DFT results

According to r²SCAN, Hf4C2AsTe (11-20) in P-6m2 (thickness t = 8.6 Å) has an electronic DOS in a window of about ±0.2 eV centered on the Fermi energy of 0.437 states/eV per atom.